crystal & system & method & remark & result \\
\hline
the reaction CpH* → (Cp)* + H* on Al/Sc-terminated Al3Sc(111) & - & optB88-vdW//rev-vdW-DF2 & not checked against measurements & reaction energy (each species adsorbed separately) -0.89 eV \\
interstitial Co in amorphous TiO$_{2}$ & net charge +3, Fermi energy at midgap, cell average over ground-state sites & DFT-r2SCAN & not checked against measurements; a learned potential made the glass & solution energy (against bulk Co) -1.51 eV; solution energy (against a free Co atom) -6.14 eV \\
non-crystalline Si$_{3}$N$_{4}$ with 4.3 surface NH$_{2}$ and 4.3 surface NH per square nanometer & bis(cyclopentadienyl)dimethylhafnium adsorbed on a full inhibitor layer of butanal (bound by butanal → C4H8O*; 0.9 per nm²), 1.16 nm² supercell & transition-state theory on ωB97M-V//r2SCAN+rVV10 & not checked against measurements; one patch of a glass that a learned potential made; the slab has a lower form; with estimated vibrations & Arrhenius activation energy of molecular desorption (250 °C) 0.89 eV; log10 of the rate constant of molecular desorption in s⁻¹ (150 °C) 7.1; log10 of the rate constant of molecular desorption in s⁻¹ (250 °C) 9.2; log10 of the rate constant of molecular desorption in s⁻¹ (350 °C) 10.6 \\
amorphous 1:2:1 indium-gallium-zinc oxide & O atom (bonded to 1 In and 3 Zn; 3.43 Å from the defect) at an O vacancy (charge +2; the missing O was bonded to 2 Ga and 1 Zn; nearest metals Zn at 2.2 Å, Ga at 2.3 Å, Ga at 2.3 Å, Ga at 3.0 Å and Ga at 3.2 Å) & DFT-r2SCAN & such values missed their lab check; a learned potential made the glass & quadrupole coupling C_Q of ¹⁷O 1.45 MHz; field-gradient asymmetry η 0.29 \\